Compound & System & Theory & Remark & Hf 4f7/2 binding energy (referenced to the vacuum level of the adsorbate-free surface, calibrated to one measured line) [eV] \\
\hline
aminated monoclinic HfO2(001) (bridging NH2: 3.8 nm⁻², bridging OH: 3.8 nm⁻²) & surface Hf atom (bonded to 5 O and N, and to O of the adsorbate; 1.2 Å below the adsorbate-free surface's top heavy atom) beside intact adsorbed HCOOH, areal coverage of 0.95 per square nanometer & r2SCAN ΔSCF on r2SCAN+rVV10 geometries & its lab check passed, but had no case like this; the surface is metastable, as it has a lower form; its calibration, in a metal, may not carry over; at best metastable, as a reacted form is lower; less sure for a transition metal in a compound & 20.72 \\